Simulation summary

* Cs2WO2S2 (C2/c), biaxially strained by -1.5% in the (001) plane: r2SCAN meta-GGA (remark: without LO-TO splitting) maximum zone-center phonon frequency (no LO-TO splitting) 904 1/cm
* Ba3SiO5 (I4/mcm): r²SCAN+D3(BJ) (remark: without LO-TO splitting) maximum zone-center phonon frequency (no LO-TO splitting) 904 1/cm
* MgYSn2 (P4/mmm), +0.75% shear deformation between [001] and [110]: HISS (remark: without LO-TO splitting) maximum zone-center phonon frequency (no LO-TO splitting) 212 1/cm
* ordered ZnSi0.5Ge0.5Se3 (R3), +0.75% uniaxial deformation along [0001]: HSE06+D3(BJ) (remark: without LO-TO splitting) maximum zone-center phonon frequency (no LO-TO splitting) 383 1/cm
* zinc-blende BeS, biaxially strained by -1.5% in the (001) plane: PET-OMat-S (machine-learned potential) (remark: without LO-TO splitting) maximum zone-center phonon frequency (no LO-TO splitting) 571 1/cm
* LiInTe2 (P-3m1): DFT-LDA (remark: without LO-TO splitting) maximum zone-center phonon frequency (no LO-TO splitting) 258 1/cm
* TiS2 (P63mc), +0.8% biaxial strain in the (0001) plane: rVV10 (remark: without LO-TO splitting) maximum zone-center phonon frequency (no LO-TO splitting) 362 1/cm
* Hf2CoN (Cmcm), -0.8% uniaxial deformation along [010]: DFT (PBEsol) (remark: without LO-TO splitting) maximum zone-center phonon frequency (no LO-TO splitting) 510 1/cm
* LiIO3 (P63): DFT (PBEsol) (remark: without LO-TO splitting) maximum zone-center phonon frequency (no LO-TO splitting) 777 1/cm; vs lab value: highest zone-centre phonon 848 cm⁻¹ (single crystal, E1 polar mode, Raman)
* CdPbPAs (R3m): PET-OMAD-S (machine-learned potential) (remark: without LO-TO splitting) maximum zone-center phonon frequency (no LO-TO splitting) 278 1/cm
* Ga2AlBP4 (P3m1), biaxially strained by +3% in the (10-10) plane: r2SCAN meta-GGA (remark: without LO-TO splitting) maximum zone-center phonon frequency (no LO-TO splitting) 656 1/cm
* RhAl3 (Pmmn): PET-OMat-S (machine-learned potential) (remark: without LO-TO splitting) maximum zone-center phonon frequency (no LO-TO splitting) 426 1/cm
* Cs2RbMg3H9 (R-3m), -1% uniaxial deformation along [11-20]: DFT (PBEsol) (remark: without LO-TO splitting) maximum zone-center phonon frequency (no LO-TO splitting) 1287 1/cm
* Zr3S3Se2Te (P3m1): rVV10 (remark: without LO-TO splitting) maximum zone-center phonon frequency (no LO-TO splitting) 313 1/cm
* CdZrPbO5 (P-1): r2SCAN meta-GGA (remark: without LO-TO splitting) maximum zone-center phonon frequency (no LO-TO splitting) 696 1/cm
* VMoGe4 (Cmmm): SevenNet-0 (machine-learned potential) (remark: without LO-TO splitting) maximum zone-center phonon frequency (no LO-TO splitting) 215 1/cm
* WMoRu5Ag (Amm2): DFT (PBEsol) (remark: without LO-TO splitting) maximum zone-center phonon frequency (no LO-TO splitting) 251 1/cm
* SrGaTaSe5 (C2/c): SevenNet-l3i5 (machine-learned potential) (remark: without LO-TO splitting) maximum zone-center phonon frequency (no LO-TO splitting) 277 1/cm
* Si3N2O3 (Cmcm): HSE06 hybrid DFT (remark: doubtful: it relaxed to a cell whose proportions differ from the given one's by over 8%; without LO-TO splitting) maximum zone-center phonon frequency (no LO-TO splitting) 1139 1/cm
* CaMnF6 (R-3), +1% biaxial strain in the (0001) plane: SevenNet-l3i5 (machine-learned potential) (remark: without LO-TO splitting) maximum zone-center phonon frequency (no LO-TO splitting) 596 1/cm
* YNiSi (P4/nmm): DFT (PBEsol) (remark: without LO-TO splitting) maximum zone-center phonon frequency (no LO-TO splitting) 335 1/cm
* YPt2Ag (I4/mmm): DFT (PBEsol) (remark: without LO-TO splitting) maximum zone-center phonon frequency (no LO-TO splitting) 192 1/cm
* KAgAsCl6 (C2): PET-MAD-S 1.6 (machine-learned potential) (remark: without LO-TO splitting) maximum zone-center phonon frequency (no LO-TO splitting) 279 1/cm
* Sc3Sb2Te (P-3m1): DFT (PBEsol) (remark: without LO-TO splitting) maximum zone-center phonon frequency (no LO-TO splitting) 227 1/cm
* Pd3In (Pm-3m), biaxially strained by +0.75% in the (111) plane: DFT (PBEsol) (remark: without LO-TO splitting) maximum zone-center phonon frequency (no LO-TO splitting) 201 1/cm
* Rb2CaMgSb2 (P-4m2): r2SCAN meta-GGA (remark: without LO-TO splitting) maximum zone-center phonon frequency (no LO-TO splitting) 221 1/cm
* Na2ScInI4Br2 (P-1): SevenNet-l3i5 (machine-learned potential) (remark: without LO-TO splitting) maximum zone-center phonon frequency (no LO-TO splitting) 190 1/cm
* SrMg2Sn2 (I4/mmm), -1.2% uniaxial deformation along [110]: r2SCAN meta-GGA (remark: without LO-TO splitting) maximum zone-center phonon frequency (no LO-TO splitting) 252 1/cm
* Mn2AlGe (I4mm), +1% uniaxial strain along [110]: DFT (PBEsol) (remark: without LO-TO splitting) maximum zone-center phonon frequency (no LO-TO splitting) 431 1/cm
* Fe2P-type Pd2Ge: SevenNet-l3i5 (machine-learned potential) (remark: without LO-TO splitting) maximum zone-center phonon frequency (no LO-TO splitting) 212 1/cm
* Ta2CdC (P63/mmc): PET-MAD-S 1.6 (machine-learned potential) (remark: without LO-TO splitting) maximum zone-center phonon frequency (no LO-TO splitting) 646 1/cm
* Al3P2As (Imm2): PET-OMAD-S (machine-learned potential) (remark: without LO-TO splitting) maximum zone-center phonon frequency (no LO-TO splitting) 428 1/cm